First-principles data

r2SCAN molecular dynamics run on Pt(111) without adsorbates, one impact of a neutral 6.8 eV Xe atom, polar angle of incidence 30°, impact parameters of 0.68 Å and 1.95 Å with respect to two first-layer Pt atoms, surface temperature 0 K, depth counted downward from the top host atom (remark: one trajectory, not a mean) finished: distance from the projectile to its nearest atom (at 132.2 fs) = 2.77 Å, distance from the projectile to its nearest atom (at 168.2 fs) = 3.15 Å, distance from the projectile to its nearest atom (at 204.2 fs) = 3.41 Å, distance from the projectile to its nearest atom (at 240.2 fs) = 3.76 Å, distance from the projectile to its nearest atom (at 276.2 fs) = 4.18 Å, distance from the projectile to its nearest atom (at 312.2 fs) = 4.67 Å
r2SCAN molecular dynamics run on bare W(100), one impact of a neutral 8 eV He atom, incident along the normal, on a line that passes 1.86 Å from W at the top and 1.91 Å from W at the top, slab at 0 K, depths below the host's highest atom, negative above it (remark: one trajectory, not a mean) finished: distance from the projectile to its nearest atom (at 22.8 fs) = 1.47 Å, distance from the projectile to its nearest atom (at 26.6 fs) = 1.65 Å, distance from the projectile to its nearest atom (at 41.2 fs) = 1.78 Å, distance from the projectile to its nearest atom (at 49.7 fs) = 2.22 Å, distance from the projectile to its nearest atom (at 53.4 fs) = 2.59 Å, distance from the projectile to its nearest atom (at 60.7 fs) = 3.57 Å
r2SCAN molecular dynamics run on chlorinated monoclinic HfO2(-111), with 2.3 terminal Cl and 6.9 bridging Cl per nm², one impact of a neutral 25 eV Ar atom, incident along the normal, aimed at a point 0.1 Å from the highest Hf atom, on a line that passes 0.10 Å from Hf at the top and 1.27 Å from O 1.5 Å below the top, slab at 0 K, depths below the host's highest atom, negative above it (remark: one trajectory, not a mean) finished: distance from the projectile to its nearest atom (at 1.2 fs) = 3.71 Å, distance from the projectile to its nearest atom (at 7.1 fs) = 3.18 Å, distance from the projectile to its nearest atom (at 13 fs) = 2.72 Å, distance from the projectile to its nearest atom (at 19.1 fs) = 2.36 Å, distance from the projectile to its nearest atom (at 25.6 fs) = 2.21 Å, distance from the projectile to its nearest atom (at 35.2 fs) = 1.64 Å
r2SCAN molecular dynamics run on Si(100)-(2×1) with Br-saturated dimers (1 Br on each dimer Si), one impact of a neutral 25 eV Ar atom, incident along the normal, on a line that passes 0.53 Å from Si 2.5 Å below the top and 1.39 Å from Si 3.8 Å below the top, slab at 0 K, depths below the host's highest atom, negative above it (remark: one trajectory, not a mean) finished: distance from the projectile to its nearest atom (at 1.2 fs) = 3.88 Å, distance from the projectile to its nearest atom (at 7.1 fs) = 3.39 Å, distance from the projectile to its nearest atom (at 13 fs) = 2.96 Å, distance from the projectile to its nearest atom (at 19 fs) = 2.63 Å, distance from the projectile to its nearest atom (at 25.2 fs) = 2.45 Å, distance from the projectile to its nearest atom (at 31.6 fs) = 2.48 Å